According to MACE-MPA-0 (machine-learned potential), NiPS (Pca2₁) (remark: without LO-TO splitting) has a highest-frequency Γ mode without LO–TO splitting of 377 cm^-1.
At the DFT (PBEsol) level, BaIrAlO₆ (P312) (remark: without LO-TO splitting) shows a highest-frequency Γ mode without LO–TO splitting of 738 cm^-1.
At the DFT (PBEsol) level, Ta5Sn (Cmmm) (remark: without LO-TO splitting) shows a highest-frequency Γ mode without LO–TO splitting of 213 cm^-1.
At the DFT (PBEsol) level, VPt5Ni6 (Immm) (remark: without LO-TO splitting) shows a highest-frequency Γ mode without LO–TO splitting of 257 cm^-1.
At the MACE-MPA-0 (machine-learned potential) level, La4N2O (R-3m) (remark: without LO-TO splitting) shows a highest-frequency Γ mode without LO–TO splitting of 300 cm^-1.
According to PET-MAD-S 1.6+D3(BJ) (machine-learned potential), ZrSnSe₄ (Cmc2₁) (remark: without LO-TO splitting) has a highest-frequency Γ mode without LO–TO splitting of 306 cm^-1.
At the DFT (PBEsol) level, BaNiSn (P2₁3) (remark: without LO-TO splitting) shows a highest-frequency Γ mode without LO–TO splitting of 240 cm^-1.
At the MACE-MPA-0 (machine-learned potential) level, Au₂AgZn₄ (R3̄m) (remark: without LO-TO splitting) shows a highest-frequency Γ mode without LO–TO splitting of 169 cm^-1.
At the PET-OMat-S (machine-learned potential) level, CuInGa₃ (P2₁/m) (remark: without LO-TO splitting) shows a highest-frequency Γ mode without LO–TO splitting of 189 cm^-1.
According to PET-OMAD-S (machine-learned potential), ZrAgAl (Cmcm) (remark: without LO-TO splitting) has a highest-frequency Γ mode without LO–TO splitting of 421 cm^-1.
According to PET-MAD-S 1.6 (machine-learned potential), TaIr₂Ga (I4/mmm) (remark: without LO-TO splitting) has a highest-frequency Γ mode without LO–TO splitting of 202 cm^-1.
At the r2SCAN+D3(BJ) level, Zr2TiS4Se2 (Cm) (remark: without LO-TO splitting) shows a highest-frequency Γ mode without LO–TO splitting of 344 cm^-1.